wurtzite (B4) ZnO with a bare (10-10) surface, surface Zn atom (bonded to 3 O, and to Br of the adsorbate; level with the adsorbate-free surface's top heavy atom; Zn-O 1.89 to 1.99 Å, Zn-adsorbate Br 2.59 Å) beside reacted HBr (split into Br (on Zn) and H (on O)), adsorbed at an areal density of 0.75/nm² by PBEsol ΔSCF on r2SCAN+rVV10 geometries (remark: its lab check passed, but had no case like this; its calibration, in a metal, may not carry over; other products may be lower) -> core-level Zn 2p3/2 binding energy (from the vacuum level of the adsorbate-free surface, calibrated to one measured line) 1026.35 eV
dimerized Ge(100) (2×1) fully covered by OH/H pairs, one per dimer, with the OH groups in line along one side of the row, Zn atom (in C2H5Zn; bonded to C, and to 2 O of the surface) of reacted ZnEt2 (split into C2H6OZn (with OH from the slab, on O) and C2H5 (on Ge)), adsorbed at an areal density of 0.78/nm² by HSE06 ΔSCF on r2SCAN+rVV10 geometries (remark: its lab check passed, but had no case like this; its calibration, in a metal, may not carry over; other products may be lower) -> core-level Zn 2p3/2 binding energy (from the vacuum level of the adsorbate-free surface, calibrated to one measured line) 1026.52 eV